DFT results

crystal & symmetry & system & theory & remark & result \\
\hline
monoclinic Ga2O3 & - & vacancy-indium pair (V_Ga–In_Ga) & PBE0 & In_Ga–v_Ga(-3) may not be converged; In_Ga–v_Ga can rearrange into a lower defect; v_Ga can rearrange into a lower defect & association energy for In_Ga^{0} + V_Ga^{3-} -> (In_Ga-V_Ga)^{3-} (energy cost of separating the pair) 0.00 eV \\
InGaZnO4 & P2/m & vacancy of In next to interstitial H, an ordered alloy & HSE06 & - & association energy for V_In^{2-} + H_i^{+} -> (V_In-H_i)^{-} (energy cost of separating the pair) 2.22 eV; association energy for V_In^{3-} + H_i^{+} -> (V_In-H_i)^{2-} (energy cost of separating the pair) 2.42 eV \\
α-Al2O3 & No. 167 & carbon-carbon pair (C_Al–C_Al) & PBE0 & C_Al–C_Al(-6) may not be converged; the host may rearrange around C_Al(-3) & association energy for C_Al^{3-} + C_Al^{3-} -> (C_Al-C_Al)^{6-} (energy cost of separating the pair) 3.03 eV \\
quartz (SiO2) & No. 154 & hafnium-carbon pair (Hf_Si–C_O) & HSE06 & C_O–Hf_Si(+1) may not be converged; the host may rearrange around C_O–Hf_Si(+1) & association energy for C_O^{+} + Hf_Si^{0} -> (C_O-Hf_Si)^{+} (energy cost of separating the pair) 0.92 eV \\